DFT results

According to DFT-r2SCAN, an H atom (of a hydroxyl; nearest O at 1.016 and 1.55 Å; its O has Zn at 1.94 Å (which has 4 O), In at 2.15 Å (5 O), In at 2.30 Å (5 O)) at interstitial H (charge +1; as a hydroxyl; nearest metals In at 2.5 Å, Ga at 2.5 Å, Zn at 2.5 Å, In at 2.5 Å and In at 3.0 Å) in InGaZnO4 with an amorphous structure (remark: such values missed their lab check, which had only other elements; a learned potential made the glass) has a quadrupole coupling C_Q of ²H of 0.155 MHz and a field-gradient asymmetry η of 0.12.